First-principles data

## rhombohedral In$_{2}$Ga$_{17}$ (R$\bar{3}$m, no. 166)
r²SCAN results
5s-projected electron count per In site in the occupied bands: 1.2
barycentre of the filled part of the In 5s band referenced to the Fermi energy: -4.03 eV
5p-projected electron count per In site in the occupied bands: 1.4
barycentre of the filled part of the In 5p band referenced to the Fermi energy: -4.65 eV
4s-projected electron count per Ga site in the occupied bands: 1.2
barycentre of the filled part of the Ga 4s band referenced to the Fermi energy: -5.60 eV

## orthorhombic Er$_{6}$Ni$_{2}$Ga (Immm, no. 71)
r²SCAN results
5d-projected electron count per Er site in the occupied bands: 2.1
barycentre of the filled part of the Er 5d band referenced to the Fermi energy: -1.68 eV
3d-projected electron count per Ni site in the occupied bands: 8.8
barycentre of the filled part of the Ni 3d band referenced to the Fermi energy: -2.19 eV
4s-projected electron count per Ga site in the occupied bands: 1.2
barycentre of the filled part of the Ga 4s band referenced to the Fermi energy: -6.35 eV

## rhombohedral Ac$_{2}$H$_{4}$Te (R$\bar{3}$m, no. 166)
r²SCAN results
6d-projected electron count per Ac site in the occupied bands: 1.9
5f-projected electron count per Ac site in the occupied bands: 0.4
barycentre of the filled part of the Ac 5f band referenced to the valence band edge E$_{v}$: -1.55 eV
1s-projected electron count per H site in the occupied bands: 1.1
barycentre of the filled part of the H 1s band referenced to the valence band edge E$_{v}$: -2.12 eV
5s-projected electron count per Te site in the occupied bands: 1.6

## cubic CdIr$_{2}$S$_{4}$ (Fd$\bar{3}$m, no. 227)
r²SCAN results
4d-projected electron count per Cd site in the occupied bands: 10
barycentre of the filled part of the Cd 4d band referenced to the valence band edge E$_{v}$: -8.65 eV
5d-projected electron count per Ir site in the occupied bands: 7.6
barycentre of the filled part of the Ir 5d band referenced to the valence band edge E$_{v}$: -2.58 eV
3p-projected electron count per S site in the occupied bands: 4.6
barycentre of the filled part of the S 3p band referenced to the valence band edge E$_{v}$: -4.02 eV

## tetragonal Pd$_{6}$GaAl$_{2}$ (P4$_{2}$/mnm, no. 136)
r²SCAN results
3p-projected electron count per Al site in the occupied bands: 2.0
barycentre of the filled part of the Al 3p band referenced to the Fermi energy: -3.90 eV

## YPdAs (P63/mmc)
r²SCAN results
4d-projected electron count per Y site in the occupied bands: 1.9
barycentre of the filled part of the Y 4d band referenced to the Fermi energy: -3.38 eV
4d-projected electron count per Pd site in the occupied bands: 9.2
barycentre of the filled part of the Pd 4d band referenced to the Fermi energy: -3.89 eV
4s-projected electron count per As site in the occupied bands: 1.5
barycentre of the filled part of the As 4s band referenced to the Fermi energy: -12.10 eV

## orthorhombic Cu$_{6}$AuZn$_{5}$ (Immm, no. 71)
r²SCAN results
3d-projected electron count per Cu site in the occupied bands: 9.8
barycentre of the filled part of the Cu 3d band referenced to the Fermi energy: -3.26 eV
5d-projected electron count per Au site in the occupied bands: 9.7
barycentre of the filled part of the Au 5d band referenced to the Fermi energy: -5.22 eV
3d-projected electron count per Zn site in the occupied bands: 10
barycentre of the filled part of the Zn 3d band referenced to the Fermi energy: -7.74 eV

## monoclinic Ag$_{3}$ReBr$_{7}$ (Cm, no. 8)
r2SCAN+rVV10 results
4d-projected electron count per Ag site in the occupied bands: 9.9
barycentre of the filled part of the Ag 4d band referenced to the valence band edge E$_{v}$: -2.57 eV
5d-projected electron count per Re site in the occupied bands: 5.2
barycentre of the filled part of the Re 5d band referenced to the valence band edge E$_{v}$: -3.01 eV
4p-projected electron count per Br site in the occupied bands: 5.4
barycentre of the filled part of the Br 4p band referenced to the valence band edge E$_{v}$: -2.78 eV

## USc3Tl3S8 (R-3m, no. 166)
r2SCAN+rVV10 results
6s-projected electron count per Tl site in the occupied bands: 1.9
barycentre of the filled part of the Tl 6s band referenced to the valence band edge E$_{v}$: -4.95 eV
6p-projected electron count per Tl site in the occupied bands: 0.9
3d-projected electron count per Sc site in the occupied bands: 1.6
6d-projected electron count per U site in the occupied bands: 2.4
5f-projected electron count per U site in the occupied bands: 2.9

## tetragonal Sr$_{2}$InO$_{3}$Br (P4/nmm, no. 129)
r2SCAN+rVV10 results
5s-projected electron count per In site in the occupied bands: 0.6
barycentre of the filled part of the In 5s band referenced to the valence band edge E$_{v}$: -5.20 eV
5p-projected electron count per In site in the occupied bands: 0.8
barycentre of the filled part of the In 5p band referenced to the valence band edge E$_{v}$: -3.06 eV
2p-projected electron count per O site in the occupied bands: 5.2
barycentre of the filled part of the O 2p band referenced to the valence band edge E$_{v}$: -1.74 eV

## hexagonal TaNbGaC (P6$_{3}$mc, no. 186)
r²SCAN results
5d-projected electron count per Ta site in the occupied bands: 3.9
barycentre of the filled part of the Ta 5d band referenced to the Fermi energy: -3.61 eV
4d-projected electron count per Nb site in the occupied bands: 4.1
barycentre of the filled part of the Nb 4d band referenced to the Fermi energy: -3.37 eV
4s-projected electron count per Ga site in the occupied bands: 1.1
barycentre of the filled part of the Ga 4s band referenced to the Fermi energy: -6.71 eV

## trigonal PbHgTeO$_{6}$ (P$\bar{3}$1c, no. 163)
r²SCAN results
5s-projected electron count per Te site in the occupied bands: 0.7
barycentre of the filled part of the Te 5s band referenced to the valence band edge E$_{v}$: -9.54 eV
5p-projected electron count per Te site in the occupied bands: 1.2
barycentre of the filled part of the Te 5p band referenced to the valence band edge E$_{v}$: -5.12 eV
2p-projected electron count per O site in the occupied bands: 5.0
barycentre of the filled part of the O 2p band referenced to the valence band edge E$_{v}$: -2.40 eV

## monoclinic C$_{10}$H$_{10}$Li$_{2}$O$_{8}$S$_{2}$ (P2$_{1}$/c, no. 14)
r2SCAN+rVV10 results
3p-projected electron count per S site in the occupied bands: 1.5
barycentre of the filled part of the S 3p band referenced to the valence band edge E$_{v}$: -7.25 eV

## monoclinic Mn$_{2}$ScTaO$_{6}$ (P2$_{1}$/c, no. 14)
r2SCAN+U results
3d-projected electron count per Mn site in the occupied bands: 5.2
barycentre of the filled part of the Mn 3d band referenced to the valence band edge E$_{v}$: -2.24 eV
3d-projected electron count per Sc site in the occupied bands: 1.2
barycentre of the filled part of the Sc 3d band referenced to the valence band edge E$_{v}$: -3.67 eV
5d-projected electron count per Ta site in the occupied bands: 2.3
barycentre of the filled part of the Ta 5d band referenced to the valence band edge E$_{v}$: -4.65 eV

## Rb6Cl5F (C2/m)
r2SCAN+rVV10 results
4p-projected electron count per Rb site in the occupied bands: 6.0
barycentre of the filled part of the Rb 4p band referenced to the valence band edge E$_{v}$: -8.20 eV
3p-projected electron count per Cl site in the occupied bands: 5.8
barycentre of the filled part of the Cl 3p band referenced to the valence band edge E$_{v}$: -0.37 eV
2p-projected electron count per F site in the occupied bands: 5.8
barycentre of the filled part of the F 2p band referenced to the valence band edge E$_{v}$: -0.77 eV

## CaBe2Ge2-type HoIr$_{2}$Si$_{2}$
r²SCAN results
5d-projected electron count per Ho site in the occupied bands: 2.1
barycentre of the filled part of the Ho 5d band referenced to the Fermi energy: -3.09 eV
5d-projected electron count per Ir site in the occupied bands: 8.1
barycentre of the filled part of the Ir 5d band referenced to the Fermi energy: -3.54 eV
3p-projected electron count per Si site in the occupied bands: 2.8
barycentre of the filled part of the Si 3p band referenced to the Fermi energy: -4.39 eV

## GaSbO3 (R-3)
r2SCAN+rVV10 results
4s-projected electron count per Ga site in the occupied bands: 0.5
barycentre of the filled part of the Ga 4s band referenced to the valence band edge E$_{v}$: -6.26 eV
4p-projected electron count per Ga site in the occupied bands: 0.7
barycentre of the filled part of the Ga 4p band referenced to the valence band edge E$_{v}$: -4.16 eV
5s-projected electron count per Sb site in the occupied bands: 1.5
barycentre of the filled part of the Sb 5s band referenced to the valence band edge E$_{v}$: -6.29 eV

## weberite-type Ag$_{2}$MgGaF$_{7}$
r²SCAN results
4d-projected electron count per Ag site in the occupied bands: 10
barycentre of the filled part of the Ag 4d band referenced to the valence band edge E$_{v}$: -0.88 eV
4s-projected electron count per Ga site in the occupied bands: 0.4
barycentre of the filled part of the Ga 4s band referenced to the valence band edge E$_{v}$: -7.52 eV
4p-projected electron count per Ga site in the occupied bands: 0.6
barycentre of the filled part of the Ga 4p band referenced to the valence band edge E$_{v}$: -5.53 eV

## Ca3Au5 (P-62m)
r²SCAN results
5d-projected electron count per Au site in the occupied bands: 9.8
barycentre of the filled part of the Au 5d band referenced to the Fermi energy: -4.69 eV

## PbAcPuO6 (P-31c)
r2SCAN+U results
6s-projected electron count per Pb site in the occupied bands: 1.8
barycentre of the filled part of the Pb 6s band referenced to the valence band edge E$_{v}$: -5.74 eV
6p-projected electron count per Pb site in the occupied bands: 0.8
barycentre of the filled part of the Pb 6p band referenced to the valence band edge E$_{v}$: -3.08 eV
6d-projected electron count per Ac site in the occupied bands: 1.0
barycentre of the filled part of the Ac 6d band referenced to the valence band edge E$_{v}$: -2.69 eV

## tetragonal Cs$_{2}$PdBr$_{2}$F$_{4}$ (I4/mmm, no. 139)
r2SCAN+rVV10 results
5p-projected electron count per Cs site in the occupied bands: 6.0
barycentre of the filled part of the Cs 5p band referenced to the valence band edge E$_{v}$: -5.97 eV
4d-projected electron count per Pd site in the occupied bands: 7.9
barycentre of the filled part of the Pd 4d band referenced to the valence band edge E$_{v}$: -3.42 eV
4p-projected electron count per Br site in the occupied bands: 5.3
barycentre of the filled part of the Br 4p band referenced to the valence band edge E$_{v}$: -1.01 eV

## hexagonal Yb$_{3}$AuIn$_{3}$Ge$_{2}$ (P$\bar{6}$2m, no. 189)
r²SCAN results
4p-projected electron count per Ge site in the occupied bands: 2.9
barycentre of the filled part of the Ge 4p band referenced to the Fermi energy: -2.82 eV

## orthorhombic NdFeSi$_{2}$ (Cmcm, no. 63)
r²SCAN results
5d-projected electron count per Nd site in the occupied bands: 2.4
barycentre of the filled part of the Nd 5d band referenced to the Fermi energy: -2.69 eV
3d-projected electron count per Fe site in the occupied bands: 6.9
barycentre of the filled part of the Fe 3d band referenced to the Fermi energy: -2.35 eV
3p-projected electron count per Si site in the occupied bands: 2.9
barycentre of the filled part of the Si 3p band referenced to the Fermi energy: -3.56 eV

## triclinic Y$_{7}$FeBr$_{12}$ (P$\bar{1}$, no. 2)
r2SCAN+rVV10 results
4d-projected electron count per Y site in the occupied bands: 1.8
barycentre of the filled part of the Y 4d band referenced to the valence band edge E$_{v}$: -3.04 eV
3d-projected electron count per Fe site in the occupied bands: 6.9
barycentre of the filled part of the Fe 3d band referenced to the valence band edge E$_{v}$: -1.47 eV
4p-projected electron count per Br site in the occupied bands: 5.4
barycentre of the filled part of the Br 4p band referenced to the valence band edge E$_{v}$: -5.33 eV